DFT results

Within LAK with a full core hole on r2SCAN geometries, an O atom (neighbours Zn at 2.02 Å (which has 4 O), In at 2.11 Å (5 O), In at 2.12 Å (5 O), In at 2.27 Å (5 O); 2.54 Å from the defect) at an O vacancy (charge +2; the missing O was bonded to 3 In; nearest metals In at 2.1 Å, In at 2.2 Å, In at 2.2 Å, Zn at 3.0 Å and In at 3.2 Å) in amorphous-phase InGaZnO4 (spectral broadening 1 eV, measured ZnO peak used as the energy calibration standard) (remark: not checked against measurements; a learned potential made the glass) is found to have an O K-edge XAS peak cross-section (1st of 3 peaks) of 0.91 Mb, an oxygen K-edge photoabsorption cross section at peak 2 of 3 of 0.97 Mb and a σ_peak (O K-edge XAS, peak 3 of 3) of 0.49 Mb.